Compound, Theory, E_f [eV per atom], measured
orthorhombic GeS, r2SCAN+rVV10, -0.27, formation enthalpy -69 kJ/mol (298 K)